compound, space group, method, film's extinction coefficient k at 248 nm, film's refractive index n at 248 nm
Fe-Pt compound Fe4Pt, I4/m, "r2SCAN, with independent particles", 2.33, 1.38